* reaction Ru(EtCp)2(g) + 19 H2(g) → Ru(s) + 14 CH4(g): ωB97M-V with measured sublimation enthalpies (remark: this method missed its lab check) enthalpy of reaction at 298 K -12.84 eV
* reaction Ir(acac)3(g) + AlCl3(g) + 12 H2(g) → IrAl(s) + 15/2 C2H4(g) + 3 HCl(g) + 6 H2O(g), acac: acetylacetonate: ωB97M(2) with measured sublimation enthalpies and rev-vdW-DF2's formation energy of the solid (remark: the same calculation in ωB97M-V missed its lab check) enthalpy of reaction at 298 K 2.14 eV
* molybdenum film growth reaction Mo(CH₂CHCHCH₂)₃(g) + 8 O₃(g) → Mo(s) + 12 CO₂(g) + 9 H₂(g): ωB97M-V with measured sublimation enthalpies (remark: this method missed its lab check) enthalpy of reaction at 298 K -66.95 eV
* reaction MoO2Br2(g) + 3 SiH3CH3(g) → MoSi2(s) + SiBr2(g) + 2 CO(g) + 15/2 H2(g) + CH3(g): ωB97M-V with measured sublimation enthalpies and rev-vdW-DF2's formation energy of the solid (remark: this method missed its lab check) enthalpy of reaction at 298 K 3.30 eV
* reaction Ir(EtCp)(cod)(g) + 9/4 (CH3)3CNH2(g) → Ir(s) + 87/8 C2H4(g) + 9/4 HCN(g), cod: 1,5-cyclooctadiene: ωB97M-V with measured sublimation enthalpies (remark: this method missed its lab check) enthalpy of reaction at 298 K 10.66 eV
* reaction Rh(acac)3(g) + 9/2 N2H4(g) → Rh(s) + 9 HCN(g) + 6 CO(g) + 15 H2(g), acac: acetylacetonate: ωB97M(2) with measured sublimation enthalpies (remark: the same calculation in ωB97M-V missed its lab check) enthalpy of reaction at 298 K 12.84 eV
* reaction Co(CO)3(NO)(g) + 9/2 SiH2Cl2(g) → CoSi2(s) + 5/2 SiCl2(g) + 3 CO(g) + 4 HCl(g) + NH3(g) + H2O(g): ωB97M(2) with measured sublimation enthalpies and rev-vdW-DF2's formation energy of the solid (remark: the same calculation in ωB97M-V missed its lab check) enthalpy of reaction at 298 K 5.52 eV
* reaction Nb(CH3)3Cl2(g) + 37/4 SiH2Cl2(g) → NbSi2(s) + 17/4 SiCl4(g) + 3 SiH3CH3(g) + 3 H2(g) + 7/2 HCl(g): ωB97M(2) with measured sublimation enthalpies and rev-vdW-DF2's formation energy of the solid (remark: the same calculation in ωB97M-V missed its lab check) enthalpy of reaction at 298 K -2.06 eV